| Crystal | Symmetry | System | Method | Result |
|---|---|---|---|---|
| VRhZn(101) surface | P4/nmm | top layer VZn, then 2 Rh | r2SCAN | outer atoms move out from slab middle (V) -0.20 Å; outer atoms move out from slab middle (Zn) 0.00 Å |
| Na(H3PO4)(H2PO4) | P21/c | (001)-oriented surface, top layer H (out of HO2), then O (out of PO), H, O, P (out of PO), 2 O (out of HO2) and HO2 | r2SCAN | outer atoms move out from slab middle (H) 0.06 Å |